{"compound": "Zr4Nb4SiGe3", "space_group": "I4mm", "method": "r2SCAN+SOC", "calculated bandgap [eV]": 0.0}